PaBO4 (I41/a) by r²SCAN -> theoretical energy band gap 2.56 eV
Ir3Te8 (R-3) by r²SCAN -> bulk modulus 75 GPa
rhombohedral GaSiTe (R-3m) by HSE -> theoretical smallest valence-to-conduction band separation at the same k-point 1.66 eV, bandgap calculated with spin–orbit coupling (SOC) 1.19 eV
cubic Sc2FeRh (Fm-3m) by r²SCAN -> μ_0M_s 0.00 T, absolute value of the spin polarization at E_F 0.00 %, lowest energy among non-FM spin configurations, referenced to FM -211 meV per magnetic atom
Zr2Si2SbTe (P4mm) by r²SCAN -> net magnetization 0.00 μB per atom
KZr2N3 (I4/mmm) by r²SCAN -> shear elastic modulus 58 GPa, modulus of elasticity 154 GPa
Bi2MgS4 (Fd-3m) by G₀W₀@r²SCAN, before the exciton -> theoretical E_g (G0W0, no excitonic correction) 2.60 eV
orthorhombic NiP (Cmcm) by r²SCAN -> formation enthalpy -0.17 eV/atom